## SrFeCoSi₂ [I4̄m2, #119], +2.25% (001) biaxial strain
PET-OMat-S (machine-learned potential) results
wavenumber of the lowest-lying optical phonon at the Brillouin zone centre (negative if imaginary): 141.1 cm-1

## BaInGe [C2/m]
r2SCAN+D3(BJ) results
DOS near E_F (about ±0.2 eV): 0.127 states/eV per atom

## YScIn₂N₄ [I4̄m2, #119], +4.5% (001) biaxial strain
HSE06 results
theoretical minimum direct band gap: 2.449 eV

## BeMg₃Se₂Te₂ [Pmm2, #25]
PBEsol results
static dielectric constant: 8.6

## IrRhPt₁₀ [C2/m, #12], +4.5% equibiaxial strain in (001), other strain components zero
PBEsol results
DOS near E_F (about ±0.4 eV): 1.671 states/eV per atom
strain-induced change in total energy: 102.7 meV atom⁻¹
average in-plane stress (tensile positive): 21.66 GPa

## TiWS₂Te₂ [P6̄m2, #187], +1% axial strain in the [112̄0] direction
HSE06 results
theoretical band gap E_g: 0.00 eV

## Co₁₀SiGe [C2/m, #12]
PBEsol results
remark: doubtful: it relaxed to a cell whose proportions differ from the given one's by over 8%
K_0: 224 GPa

## V₄AuSnC₂ [P6̄m2, #187]
PET-OMAD-S (machine-learned potential) results
C44: 78.83 GPa
isotropic Poisson ratio (VRH): 0.304
polycrystalline longitudinal sound velocity: 5.598 km/s
polycrystalline transverse sound velocity: 2.968 km/s
Θ_D (elastic): 425.0 K

## Hg4STe3 [C2/m], on the lattice of Sn4STe3
PBEsol results
mean nearest-neighbor separation: 2.908 Å
mean distance between the mercury site and the 6 closest atoms: 3.078 Å

## fluorite-type NiSi₂
r2SCAN results
unit cell dimension a: 5.384 Å
ρ: 4.889 g/cm3
mean nearest-neighbor separation: 2.331 Å
min. Ni–1NN distance: 2.331 Å
longest Ni–X distance (X = first-shell neighbor): 2.331 Å
experiment: a = 5.39 Å (fluorite), density = 4.83 g/cm³ (cubic, 298 K)

## BaAgPO₄ [I4̄, #82]
PBEsol results
remark: without LO-TO splitting
top zone-centre optical mode: 983 cm-1

## KCdSbBr₅Cl [P1, #1]
HSE06 results
remark: doubtful: it includes the strain energy of another functional's geometry
mixing energy relative to KCdSbCl₆ and KCdSbBr₆ in the P312 structure: 0.335 meV atom⁻¹